Computed values

Formula; Symmetry; System; Theory; Remark; Result
polar orthorhombic (Pca21) ZrO2 with Mg on 3.12% of the cation sites and compensating vacancies on 1.56% of the O sites; -; (001) epitaxial film, biaxial strain of 0%, alloy modelled by one Zr31MgO63 SQS, spatially uniform switching where the spacer layers turn polar and the polar layers turn into spacers; r2SCAN; not checked against measurements; "polarization reversal barrier 38.2 meV per formula unit; ΔE(reversed − initial), same dopant site occupancy 18.2 meV per formula unit; spontaneous polarisation along c, taken as half the switched charge 47.5 μC/cm²"
α-quartz silica; -; pair made of fluorine in an interstitial position and hydrogen in an interstitial position, N↑ − N↓ equivalent to 1 μB at q = +1 and 0 μB at q = 0, higher-lying local minimum at q = +1; DD-r2SCAN; -; "donor level (+1/0) above Ev 1.45 eV; donor level (+1/0) below Ec 9.13 eV"
rutile TiO2 with 1 N_O and 1 H_i per 8-f.u. cell; -; space group Cm, lowest-energy configuration sampled, fully relaxed at zero pressure, a ≤ b in the parent rutile frame; PBEsol; "not checked against measurements; its symmetry isn't settled"; "unit-cell dimension a 4.558 Å; cell parameter along the b axis 4.667 Å; c-axis lattice constant 2.948 Å; formula unit volume Vfu 31.36 Å3; maximum deviation of the cell angles from 90° 0.2 deg"
the gas-phase dissociation TiCp(NH2)2 → TiCp(NH2) + NH2; -; -; B2GP-PLYP-D3(BJ)//ωB97X-D3(BJ); not checked against measurements; BDE at 0 K 3.90 eV
gaseous WO2(OH)(OtBu); -; name: (tert-butoxo)(hydroxo)dioxotungsten; ωB97M-V without VV10//ωB97X-D3(BJ); not checked against measurements; average static electronic dipole polarizability 15.0 Å3
W_Ni substitutional defect 0.7 Å beneath the Ni-terminated (100) surface of δ-Ni2Si; -; b < a < c setting; r2SCAN+rVV10 on rescaled rev-vdW-DF2 geometries; "the same calculation in rev-vdW-DF2 missed its lab check on pure metals; the clean slab may be magnetic"; W-for-Ni substitutional energy E_subst (reference states: pure solid W, pure ferromagnetic solid Ni) 2.32 eV
wz-GaN with a cation-site Y concentration of 33.3%; -; (0001) growth plane, -2% biaxial strain, disorder represented by a single quasi-random Ga32Y16N48 supercell; PBEsol; not checked against measurements; "a-axis length 3.329 Å; c-axis lattice parameter 5.411 Å"
splitting of chemisorbed SiCl3CH3 into adsorbed SiCl2CH3 and a chlorine adatom on Si-terminated MoSi2(112) with the tetragonal structure; -; -; r2SCAN+rVV10//rev-vdW-DF2; not checked against measurements; energy change of the surface reaction, each species adsorbed on its own -1.36 eV
gas-phase dissociation AlH(OSiMe3)⁺ (rearranged) → Al(OSiMe3)⁺ + H; -; -; ωB97M-V//ωB97X-D3(BJ); not checked against measurements; ΔE of dissociation at 0 K 3.61 eV
a Ge dangling bond (backed by three O) near the interface of GeO2 on Ge(001); -; 3.6 Å into the amorphous GeO2 from interface 2; HSE06; "one site in one model; shallow levels aren't counted"; "most stable defect charge state with the Fermi energy at the top of the germanium valence band 1 e; q at EF = E_CBM of Ge -1 e"
COOH* → CO* + OH* on Pt(111); -; -; optB88-vdW//rev-vdW-DF2; the same calculation in rev-vdW-DF2 missed its lab check; intrinsic activation energy of the surface step, from the adsorbed reactant 0.54 eV
dissociation step *Al(CH3)F2 → *AlF2 + *CH3 on the (110) facet of IrAl terminated by both Al and Ir; -; -; harmonic transition-state theory on r2SCAN+rVV10//rev-vdW-DF2; "the same calculation in rev-vdW-DF2 missed its lab check on barriers; an earlier saddle may be higher; only an estimate, as no saddle converged"; "log10(kf/s⁻¹) at 200 °C 11.4; log10(kf/s⁻¹) at 300 °C 11.6; log10(kf/s⁻¹) at 400 °C 11.7; 300 °C reverse rate constant per site at unit coverages, log10(k/s⁻¹) 9.8; log10 of the reaction probability per incident gas molecule at 300 °C 0.0"
magnesium at the Σ5 (210)[001] symmetric tilt grain boundary in fcc rhodium; -; replacing Rh at the most open boundary site, coverage of one solute atom per 0.81 nm²; r2SCAN; this method missed its lab check; impurity segregation energy with respect to the substitutional position in bulk Rh (negative = attractive) -0.43 eV
one La atom incorporated in the a-SiC:H network with 42% H; -; q = +1 e, averaged over the simulation cells; r2SCAN; the glass is a bond-switching model; "total magnetization at the diffusion saddle point 0 μB; shortest interatomic distance to La at the migration transition state 2.12 Å; distortion energy of the amorphous matrix at the saddle point for migration 5.63 eV"
gas-phase dissociative ionization e⁻ + BCl2(NMe3) → BCl(NMe3)⁺ + Cl + 2 e⁻; -; -; r2SCAN-D4//ωB97X-D3(BJ); not checked against measurements; thermochemical onset at 0 K 10.40 eV
dissociative (e,2e) reaction of gas-phase CH2SiH3 leading to neutral SiH3CH and the H⁺ ion; -; parent molecule: silylmethyl radical; ωB97M-V//ωB97X-D3(BJ); not checked against measurements; thermochemical onset at 0 K 17.83 eV
gas-phase reaction GeMe(NMe2)3 → GeMe(NMe2)2 + NMe2; -; -; CCSD(T)//PBE0-D3(BJ); not checked against measurements; BDE at 298 K 320.0 kJ/mol
monoclinic hafnia; P21/c, no. 14; substitutional cobalt on the hafnium site, M_tot = 4 μ_B at q = -1, M_tot = 3 μ_B at q = -2; r2SCAN; such energies were too low in their lab check; "vertical emission energy for radiative capture of an electron by the defect in charge state -1 1.94 eV; Franck-Condon photoionization energy for electron release from charge -2 3.59 eV"
amorphous In-Ga-Zn oxide (In:Ga:Zn = 2:2:1); -; "O atom (bonded to 3 In and 1 Ga; 3.14 Å from the defect) at interstitial H (charge -1; as H on metal; nearest metals In at 1.8 Å, In at 2.1 Å, Ga at 3.3 Å, Zn at 3.4 Å and In at 3.6 Å)"; HSE06 on r2SCAN geometries; "such values missed their lab check; a learned potential made the glass; usually not the lowest form at this charge"; ¹⁷O QCC (C_Q) 1.89 MHz
Ti5Al2C3 (titanium aluminum carbide); R-3m, no. 166; r2SCAN-relaxed structure; PBEsol; -; Fermi velocity averaged over the Fermi surface 4.36 ×10⁵ m/s
Si(100)-(2×1), with one H on each dimer atom; -; band of the C-H stretch of CH bonded to two C and Ru (5 modes per cell) at the reacting site after the step Si-H* + RuCp2 → Si-Ru(C5H5)* + CpH, 1.2 nm² cell; PBEsol; "not checked against measurements; the product may have lower forms"; infrared intensity per cell for polarization perpendicular to the surface 0.5 km/mol
a-InGaZnO4; -; "Zn atom (bonded to 5 O; 3.87 Å from the defect) at an O vacancy (charge 0; the missing O was bonded to 2 In, 1 Ga and 1 Zn; nearest metals In at 2.0 Å, In at 2.1 Å, Ga at 2.4 Å, Zn at 2.4 Å and In at 3.2 Å)"; r2SCAN; "not checked against measurements; a learned potential made the glass; with the core hole its sign may differ"; "Zn 1s binding energy shift in the initial-state approximation, relative to the Zn mean in the pristine film -0.47 eV; initial-state zinc 1s core-electron binding energy minus that of the same atom without the defect 0.07 eV"
a-In–Ga–Zn–O with cation ratio In:Ga:Zn = 1:3:6; -; "In atom (bonded to 6 O; 3.49 Å from the defect) at interstitial H (charge +1; as a hydroxyl; nearest metals Ga at 2.4 Å, Zn at 2.4 Å, Ga at 2.6 Å, In at 2.9 Å and Ga at 3.1 Å)"; r2SCAN; "such values missed their lab check, which had only other elements; a learned potential made the glass"; "¹¹⁵In nuclear quadrupole coupling constant (C_Q) 245 MHz; EFG tensor asymmetry 0.44"
pseudomorphic Ta on Os(0001); -; -; PBEsol; the same calculation in r2SCAN+rVV10 missed its lab check on wetting; "energy cost per film atom of growing monolayer 1 from strain-free bulk metal (negative when wetting is favoured) -0.02 eV; energy change per atom on transferring metal from its unstrained bulk to monolayer 2 0.22 eV; energy change per atom on transferring metal from its unstrained bulk to monolayer 3 0.36 eV; γ(1 ML/substrate) − γ(bare substrate), with μ_metal = E_bulk -0.04 J m-2; average energy per atom to desorb the whole first monolayer as free atoms 8.95 eV; overlayer-to-subsurface energy difference per atom, E_sub − E_surf, for the first ML capped by one substrate layer 0.09 eV"
Ge(001)-(2×1)-Cl surface; -; "reaction SiH4(g) + Cl* → H* + SiH3Cl(g) (exchange with a surface group; the two bonds swap partners) at a surface Ge atom, 2.56 nm² simulation cell"; ωB97M-V//r2SCAN+rVV10 with a CCSD(T) cluster correction; not checked against measurements; "ΔE_ads before reaction (negative if bound) -0.16 eV; ΔE_rxn from the separated reactants to the separated products -0.31 eV; product-complex energy relative to the separated reactants (products adsorbed, not yet desorbed) -0.57 eV; desorption energy E_des (gaseous product) 0.26 eV"
isolated slab with 6 metal-atom layers built from bulk P21/c ZrO2 in the (010) orientation; -; double-sided H2O adsorption, 2 per side per 27 Å² cell; HSE06 on r2SCAN+rVV10 geometries; the same calculation in r2SCAN+rVV10 missed its lab check; "surface energy σ (mean of both faces, relative to the crystal and free H2O at 0 K) -0.08 J m-2; [E(slab + n H2O) − E(bare slab) − n E(H2O)]/n -1.149 eV"
α-aluminum oxide; R-3c, no. 167; substitutional arsenic on the oxygen site, -1 charge state, 1 × 10²⁰ defects per cm³, at 300 K within the relaxation time approximation, excluding scattering by free carriers; HSE06 (partly with r2SCAN force constants) + T-matrix and Boltzmann transport; "the same calculation in r2SCAN missed its lab check on dopants that give free carriers; the defect's scattering is probably a little low"; "frequency below which phonons carry 50% of the heat 3.9 THz; phonon mean-free-path threshold below which 50% of heat conduction occurs 39 nm"
parallel-stacked bilayer InSe in the AbbA BccB configuration; -; biaxial strain ε = -4%, site order: bottom to top, uppercase = anion; r2SCAN+rVV10; not checked against measurements; "vacuum-aligned VBM (upper-side vacuum as zero, at 0.21 of the Γ-to-K path) -6.207 eV; wavefunction weight on layer 1 from the bottom at the valence band edge Ev 50 %; wavefunction weight on layer 2 from the bottom at the valence band edge Ev 50 %; conduction band minimum at Γ relative to the top vacuum level -3.979 eV; share of the CBM partial charge density in layer 1 from the bottom 50 %; share of the CBM partial charge density in layer 2 from the bottom 50 %"
aqueous Si–N bond cleavage in Si(OH)3-NH2 (Si3N4 cluster model) by H2O with the assistance of H3PO4; -; associative pathway, 3 additional explicit waters, etchant concentration 1 mol/L; r2SCAN-D4/SMD//B3LYP-D4; "this method missed its lab check; ωB97M-V's Si-N barriers are far below those from measured etch rates"; "Δ‡G at 25 °C (greatest increase from the reactants or any preceding local minimum, counting those off the path) 46.4 kJ/mol; log₁₀(k_TST/s⁻¹) per bond (25 °C, [etchant] = 1 M) 4.7"
amorphous Ga2O3; -; "O atom (neighbours Ga at 1.84 Å (which has 4 O), Ga at 1.85 Å (4 O), Ga at 2.09 Å (4 O); 2.84 Å from the defect) at an O vacancy holding one H (charge 0; as H on metal; the missing O was bonded to 3 Ga; nearest metals Ga at 1.8 Å, Ga at 1.8 Å, Ga at 2.5 Å, Ga at 3.1 Å and Ga at 3.4 Å)"; HSE06 on r2SCAN geometries; "not checked against measurements; a learned potential made the glass; this form is never the stable one in HSE06"; "one-third of the trace of the ¹⁷O hyperfine tensor -94.0 MHz; smallest-magnitude principal value of the ¹⁷O hyperfine tensor -83.0 MHz; ¹⁷O hyperfine principal value (intermediate in magnitude) -84.0 MHz; principal ¹⁷O HFCC (largest in magnitude) -115 MHz"
amorphous In-Ga-Zn oxide (In:Ga:Zn = 5:1:3); -; O atom (bonded to 1 In and 3 Zn at 1.97 to 2.18 Å), defect-free, quenched sample 3; LAK on r2SCAN geometries; "such values missed their lab check; a learned potential made the glass"; ¹⁷O QCC (C_Q) -3.95 MHz
Cu2O; Pn-3m; Zn on Cu's site, in its lowest form at each charge; HSE06; not checked against measurements; "defect relaxation volume in charge state +1 at EF = E_VBM 3.0 Å3; defect relaxation volume in charge state +1 at EF = E_CBM 6.8 Å3; ∂E^f/∂ε_biax, (001) plane, tensile ε > 0, q = +1, EF = VBM -6 meV/%; rate of change of the formation energy with uniaxial-stress tensile strain along [110], q = +1, Fermi energy at the valence band edge, lowest value over orientations -8 meV/%; formation energy change per unit tensile strain under [110] uniaxial stress, highest value over orientations, q = +1, EF at the valence band maximum 4 meV/%"